Calculated properties

Calculations on rucklidgeite (PbBi2Te4) (R-3m) with r2SCAN with spin-orbit coupling yield a band gap by r2SCAN with spin-orbit coupling of 0.09 eV.
With r2SCAN with spin-orbit coupling, we obtain for LiFeSe2 (I-42d) (spins: c) a band gap by r2SCAN with spin-orbit coupling of 1.08 eV.